DFT results

* Mg3Hf3Ni5Pd [Cmm2]: r2SCAN average nearest-neighbor distance around Ni (CN = 14) 2.906 Å